{"compound": "FeCoB2", "space_group": "Amm2", "system": "+3% biaxial strain in the (100) plane, other dimensions held", "method": "PBEsol", "density of states within about 0.2 eV of the Fermi level [states/eV per atom]": 0.683, "mean Fermi velocity [10⁵ m/s]": 2.017, "spin polarisation near the Fermi level [%]": -33.43, "mean in-plane stress, positive in tension [GPa]": 17.66}
{"compound": "LaSr₄Ba", "space_group": "Amm2", "method": "HSE06", "density of states within about 0.2 eV of the Fermi level [states/eV per atom]": 1.209}
{"compound": "CuRuCaSi₂", "space_group": "I4̄m2", "system": "under biaxial strain of -0.5% in the (001) plane", "method": "PBEsol", "density of states within about 0.2 eV of the Fermi level [states/eV per atom]": 0.548, "energy relative to the unstrained cell [meV/atom]": 0.415, "mean in-plane stress, positive in tension [GPa]": -0.749}
{"compound": "Pd₄OsSc₅", "space_group": "P4/mmm", "method": "HSE06", "density of states within about 0.2 eV of the Fermi level [states/eV per atom]": 0.411}
{"compound": "L10 NiFe", "system": "uniaxial [001] strain of -2.4%", "method": "PBEsol+SOC", "density of states within about 0.2 eV of the Fermi level [states/eV per atom]": 0.652, "largest spin moment on one atom [μB]": 2.568, "largest orbital moment on one atom, in size [μB]": 0.053, "observed": "unstrained Fe0.5Ni0.5 (alloy, Fm-3m): ordered moment = 2.6 μB (for Fe, neutron diffraction and magnetometry)"}
{"compound": "Y₄PSe₂S", "space_group": "P2/m", "method": "PBEsol", "density of states within about 0.2 eV of the Fermi level [states/eV per atom]": 0.363}
{"compound": "Al₃GaN₂As₂", "space_group": "Cm", "system": "under biaxial strain of -1.5% in the (010) plane", "method": "AM05", "density of states within about 0.2 eV of the Fermi level [states/eV per atom]": 0.031}
{"compound": "W₄Ta₅", "space_group": "P3̄m1", "method": "LDA", "density of states within about 0.2 eV of the Fermi level [states/eV per atom]": 0.777}
{"compound": "WNiP", "space_group": "P-62m", "system": "-2.4% uniaxial strain along [0001]", "method": "r2SCAN", "density of states within about 0.2 eV of the Fermi level [states/eV per atom]": 0.668, "energy relative to the unstrained cell [meV/atom]": 4.557, "uniaxial stress, positive in tension [GPa]": -4.668}
{"compound": "SnPd₂Mn", "space_group": "Fm3̄m", "method": "HSE06", "density of states within about 0.2 eV of the Fermi level [states/eV per atom]": 0.301, "spin polarisation near the Fermi level [%]": -7.38, "largest spin moment on one atom [μB]": 4.372, "observed": "ordered moment = 4.2 μB (for Mn)"}
{"compound": "Ga₅PtZr₃", "space_group": "P6̄2m", "method": "AM05", "density of states within about 0.2 eV of the Fermi level [states/eV per atom]": 0.550}
{"compound": "CuNb₃", "space_group": "Pm3̄n", "system": "using the Nb₃Au cell parameters", "method": "LDA", "density of states within about 0.2 eV of the Fermi level [states/eV per atom]": 1.433}